Simulation summary

[B3LYP] GeSi3O8 (space group C2): calculated VBM–CBM gap = 6.9 eV
[HSE06@PBE] Zn2SiGeN4 (space group Pc), +1% (001) biaxial strain: calculated VBM–CBM gap = 4.0 eV